Calculated properties

According to r²SCAN, an O atom (bonded to 2 In and 1 Ga; 3.83 Å from the defect) at an O vacancy (charge +2; the missing O was bonded to 2 In and 1 Zn; nearest metals In at 1.9 Å, In at 2.3 Å, Zn at 2.4 Å, Ga at 3.4 Å and Ga at 3.5 Å) in non-crystalline InGaZnO4 (remark: such values missed their lab check; a learned potential made the glass; includes a lasting rearrangement of the glass) has a quadrupole coupling C_Q of ¹⁷O of 3.62 MHz and a field-gradient asymmetry η of 0.61.